{"compound": "tetragonal In₂TeS₄(100) surface", "space_group": "I4/m", "system": "film 14.5 angstroms in thickness", "method": "PET-OMat-S (machine-learned potential)", "specific surface energy [J/m2]": 0.18}
{"compound": "trigonal Ru₂CoAg(112̄0) surface", "space_group": "P3m1", "system": "film 5.4 angstroms in thickness", "method": "MACE-MPA-0 (machine-learned potential)", "specific surface energy [J/m2]": 1.86}